DFT results

Compound, Space group, Method, Remark, Result
Ag5Bi2O6, P-31m, r2SCAN meta-GGA, -, "4d orbital population per Ag atom (occupied states) 9.8; silver 4d band centre (filled states only, Fermi level at zero) -3.46 eV; 6s orbital population per Bi atom (occupied states) 1.7; bismuth 6s band centre (filled states only, Fermi level at zero) -8.99 eV; 6p orbital population per Bi atom (occupied states) 1.2; bismuth 6p band centre (filled states only, Fermi level at zero) -4.94 eV"
Cu2Zn6Al, "C2/m, #12", r2SCAN meta-GGA, -, interband ε_2 at 3 eV 18; interband ε_2 at 5 eV 3.8
Sr3Pt2Sn7, Cmmm, r2SCAN meta-GGA, -, avg. Bader vol. (Sr) 19.9 Å^3; avg. Bader vol. (Pt) 28.6 Å^3; avg. Bader vol. (Sn) 29.6 Å^3
Zr3CTe, "Cmcm, #63", r2SCAN meta-GGA, -, "5p orbital population per Te atom (occupied states) 4.2; tellurium 5p band centre (filled states only, Fermi level at zero) -5.08 eV"
Bi2TeSI2, Pm, r2SCAN+rVV10, -, effective hole mass for density of states calculations 4.3 m_0; valence-band effective DOS at 300 K 2.2e+20 cm⁻³; splitting of the top two valence bands 0.24 eV
MnIn2F4, I4/mmm, HSE06 hybrid DFT, -, "calculated smallest direct band-gap energy E_g,dir 3.18 eV"
Zr3Zn2Al4, "C2/m, #12", r2SCAN meta-GGA, -, density of states at the Fermi energy 0.29 per eV per atom
Cu5AgZn2, "Amm2, #38", r2SCAN meta-GGA, "metallic, and in good metals electrons carry most of the heat", "bulk-to-shear modulus ratio 3.25; speed of longitudinal sound waves 4.65 km/s; transverse speed of sound 2.17 km/s; Debye sound velocity v_D 2.44 km/s; Debye temperature (Θ_D) 312 K; κ_ph,min 0.92 W m-1 K-1"
LuPtSi, "Pnma, #62", r2SCAN meta-GGA, -, avg. Bader vol. (Lu) 13.7 Å^3; avg. Bader vol. (Pt) 24.4 Å^3; avg. Bader vol. (Si) 15.0 Å^3
Mg6VH16, "Fm-3m, #225", r2SCAN meta-GGA, -, net magnetic moment μ 0.00 Bohr magnetons per atom
BaCuAmS3, "Cmcm, #63", r2SCAN meta-GGA, -, atomic volume 23.9 A^3/atom
Hf5Pd9P7, "Amm2, #38", r2SCAN meta-GGA, -, ΔE_f -0.94 eV per atom